DFT results

monoclinic HfO2 in P2_1/c, Sn_Hf-Sn_Hf associate, charge +1, spin 1/2, about C1 symmetry, nucleus: Sn with 7 O at 2.03 to 2.36 Å, part of the defect, 2.17 Å from the atom with the most spin; r²SCAN on HSE06 geometries; local spin population from Voronoi analysis: -0.006 electrons